crystal	space group	system	method	energy relative to the unstrained structure [meV per atom]	avg. in-plane stress (+ = tension) [GPa]
Ba2TlSbO6	Fm-3m	under biaxial strain of -4.5% in the (001) plane	GGA-PBEsol	56.34	-14.82